DFT results

DFT-PBEsol predicts that NiCu (Pm-3m, no. 221) has a formation energy per atom of 0.09 eV atom⁻¹. rSCAN predicts that Fe2Pd6CuAg (Cm, no. 8) (remark: doubtful: it includes the strain energy of another functional's geometry) has a formation energy per atom of -0.10 eV atom⁻¹. rev-vdW-DF2 gives SnGeBi4Te8 (C2/m, no. 12) a formation energy per atom of -0.22 eV atom⁻¹. LAK predicts that AgSc2CSn (P4/mmm, no. 123) has a formation energy per atom of -0.28 eV atom⁻¹. DFT-r2SCAN predicts that Y2S2Te (P-3m1, no. 164) has a formation energy per atom of -2.17 eV atom⁻¹. MACE-MPA-0 (machine-learned potential) gives RbKP6 (I422, no. 97) a formation energy per atom of 0.20 eV atom⁻¹. DFT-HSE06 predicts that SrCaMoO5 (P1, no. 1) has a formation energy per atom of -2.63 eV atom⁻¹. DFT-r2SCAN gives Y4IrNi3 (I4/mmm, no. 139) a formation energy per atom of -0.49 eV atom⁻¹. DFT-r2SCAN predicts that UCo4Sn (F-43m, no. 216) has a formation energy per atom of 0.07 eV atom⁻¹. DFT-r2SCAN gives CrPt5 (P4/mmm, no. 123) (remark: doubtful) a formation energy per atom of -0.14 eV atom⁻¹. DFT-r2SCAN predicts that La3CoAlS7 (P63, no. 173) (ferromagnetically ordered) has a formation energy per atom of -1.96 eV atom⁻¹. DFT (LDA) gives Tl4CdHgSe4 (P2/m, no. 10) (remark: doubtful: it includes the strain energy of another functional's geometry) a formation energy per atom of -0.21 eV atom⁻¹. LAK gives Cs5KSb2 (P-6m2, no. 187) (remark: doubtful: it includes the strain energy of another functional's geometry) a formation energy per atom of -0.48 eV atom⁻¹. HSE06+D3(BJ) gives C12H8N2O4 (P-1, no. 2) a formation energy per atom of -0.32 eV atom⁻¹. DFT-PBEsol gives dihafnium sulfide (Hf2S) (P63/mmc, no. 194) a formation energy per atom of -1.12 eV atom⁻¹. PET-OMat-S (machine-learned potential) predicts that TaCoAl5 (P4/mmm, no. 123) has a formation energy per atom of -0.32 eV atom⁻¹. DFT-HSE06 predicts that LiCuGa2Se2S2 (C2, no. 5) has a formation energy per atom of -0.88 eV atom⁻¹. r²SCAN+D3(BJ) gives Ti4O4TeS3 (I4mm, no. 107) a formation energy per atom of -2.20 eV atom⁻¹. DFT-PBEsol gives Ru3Ir (Immm) a formation energy per atom of 0.50 eV atom⁻¹. PBE+U gives Ba3B2Cr3O12 (P-62m, no. 189) a formation energy per atom of -2.64 eV atom⁻¹. MS-B86bl predicts that ZnV2O4 (I41/amd) (remark: doubtful: it includes the strain energy of another functional's geometry) has a formation energy per atom of -2.03 eV atom⁻¹. BEEF-vdW predicts that Ti2CrIr2NiAl2 (P-4m2, no. 115) has a formation energy per atom of -0.74 eV atom⁻¹. MACE-MPA-0 (machine-learned potential) gives AgMgInTe3 (Cm, no. 8) a formation energy per atom of -0.50 eV atom⁻¹. DFT-PBEsol predicts that Cd2Pb3SnS6 (P3m1, no. 156) has a formation energy per atom of -0.52 eV atom⁻¹.